Simulation summary

a-InGaZnO (In:Ga:Zn = 3:2:1), O atom (bonded to 4 In; 3.33 Å from the defect) at interstitial H (charge +1; as a hydroxyl; nearest metals In at 2.5 Å, In at 2.5 Å, In at 2.6 Å, In at 3.1 Å and Ga at 3.3 Å) by LAK on r²SCAN geometries (remark: such values missed their lab check; a learned potential made the glass) → ¹⁷O QCC (C_Q) -1.65 MHz
a-InGaZnO (In:Ga:Zn = 1:1:4), O atom (bonded to 1 In, 1 Ga and 1 Zn at 1.81 to 2.13 Å), defect-free, quenched sample 5 by HSE06 on r²SCAN geometries (remark: such values missed their lab check; a learned potential made the glass) → ¹⁷O QCC (C_Q) 4.98 MHz
amorphous In-Zn oxide (In:Zn = 2:1), O atom (bonded to 3 In and 1 Zn; 3.10 Å from the defect) at an O vacancy with one H 2.5 Å away (charge -1; as H on metal; the missing O was bonded to 4 In; the metals nearest to the vacant site are In at 1.6 Å, In at 1.9 Å, In at 2.4 Å, In at 2.6 Å and Zn at 3.6 Å) by r2SCAN (remark: such values missed their lab check; a learned potential made the glass; it may ionize in a larger cell; metals trap two of the electrons, and in HSE06 such forms are almost never as stable as charge +1) → ¹⁷O QCC (C_Q) 4.57 MHz, quadrupole asymmetry parameter η 0.28
amorphous Ga2O3, O atom (bonded to 3 Ga; 3.65 Å from the defect) at an O vacancy holding one H (charge -1; as H on metal; the missing O was bonded to 3 Ga; nearest metals Ga at 1.4 Å, Ga at 1.5 Å, Ga at 2.6 Å, Ga at 2.8 Å and Ga at 3.4 Å) by HSE06 on r²SCAN geometries (remark: such values missed their lab check; a learned potential made the glass; the structure isn't a minimum in HSE06; metals trap two of the electrons) → ¹⁷O QCC (C_Q) 6.67 MHz
amorphous In-Zn mixed oxide with a molar In-to-Zn ratio of 5:1, O atom (bonded to 4 In; 3.19 Å from the defect) at interstitial H (charge +1; as a hydroxyl; nearest metals In at 2.6 Å, In at 2.7 Å, In at 2.8 Å, In at 2.9 Å and In at 3.1 Å) by r2SCAN (remark: such values missed their lab check; a learned potential made the glass) → ¹⁷O QCC (C_Q) 2.24 MHz, quadrupole asymmetry parameter η 0.60
amorphous Ga-Zn mixed oxide with a molar Ga-to-Zn ratio of 5:1, O atom (bonded to 2 Ga and 1 Zn; 2.88 Å from the defect) (the higher in coupling of 2 such) at an O vacancy with one H 4.0 Å away (charge +1; as H on metal; the missing O was bonded to 3 Ga; the metals nearest to the vacant site are Ga at 1.7 Å, Ga at 2.1 Å, Ga at 2.4 Å, Ga at 3.0 Å and Ga at 3.4 Å) by HSE06 on r²SCAN geometries (remark: such values missed their lab check; a learned potential made the glass; includes a lasting rearrangement of the glass) → ¹⁷O QCC (C_Q) 6.27 MHz
a-InGaZnO (In:Ga:Zn = 3:1:2), O atom (bonded to 2 In, 1 Ga and 1 Zn; 3.40 Å from the defect) at an O vacancy holding two H (charge +2; as one H on metal and a hydroxyl; the missing O was bonded to 4 In; nearest metals In at 2.1 Å, In at 2.3 Å, In at 2.3 Å, In at 2.6 Å and Ga at 3.5 Å) by r2SCAN (remark: such values missed their lab check; a learned potential made the glass) → ¹⁷O QCC (C_Q) 1.23 MHz, quadrupole asymmetry parameter η 0.34
a-InGaZnO (In:Ga:Zn = 1:3:6), O atom (bonded to 1 In, 1 Ga and 1 Zn at 1.84 to 2.12 Å) (the higher in coupling of 2 such), defect-free, quenched sample 5 by HSE06 on r²SCAN geometries (remark: such values missed their lab check; a learned potential made the glass) → ¹⁷O QCC (C_Q) 5.37 MHz
a-InGaZnO (In:Ga:Zn = 1:4:1), O atom (of a hydroxyl; neighbours Ga at 1.84 Å (which has 4 O), Zn at 2.05 Å (4 O); H at 0.981 Å; 0.98 Å from the defect) at interstitial H (charge +1; as a hydroxyl; nearest metals Ga at 2.4 Å, Zn at 2.5 Å, Ga at 3.1 Å, Ga at 3.2 Å and Ga at 3.3 Å) by HSE06 on r²SCAN geometries (remark: such values missed their lab check; a learned potential made the glass; includes a lasting rearrangement of the glass) → ¹⁷O QCC (C_Q) 7.72 MHz, quadrupole asymmetry parameter η 0.64
amorphous In-Zn oxide (In:Zn = 1:2), O atom (bonded to 1 In and 3 Zn; 2.95 Å from the defect) at an O vacancy holding two H (charge 0; as two H on metals; the missing O was bonded to 2 In and 1 Zn; nearest metals Zn at 1.8 Å, In at 1.9 Å, In at 2.4 Å, In at 3.1 Å and Zn at 3.6 Å) by r2SCAN (remark: such values missed their lab check; a learned potential made the glass) → ¹⁷O QCC (C_Q) 2.78 MHz, quadrupole asymmetry parameter η 0.80
a-InGaZnO (In:Ga:Zn = 3:1:1), O atom (bonded to 3 In and 1 Ga; 3.40 Å from the defect) at an O vacancy with one H 3.4 Å away (charge -1; as H on metal; the missing O was bonded to 2 In, 1 Ga and 1 Zn; the metals nearest to the vacant site are In at 1.9 Å, In at 1.9 Å, In at 2.5 Å, Zn at 2.5 Å and Ga at 3.3 Å) by r2SCAN (remark: such values missed their lab check; a learned potential made the glass; metals trap two of the electrons, and in HSE06 such forms are almost never as stable as charge +1) → ¹⁷O QCC (C_Q) 2.92 MHz, quadrupole asymmetry parameter η 0.85
a-InGaZnO (In:Ga:Zn = 2:1:1), O atom (bonded to 1 In, 1 Ga and 2 Zn; 3.59 Å from the defect) at an O vacancy (charge 0; the missing O was bonded to 1 In and 2 Ga; nearest metals Ga at 1.1 Å, Ga at 1.7 Å, In at 2.6 Å, In at 3.0 Å and Zn at 3.3 Å) by r2SCAN (remark: such values missed their lab check; a learned potential made the glass) → ¹⁷O QCC (C_Q) 3.76 MHz, quadrupole asymmetry parameter η 0.64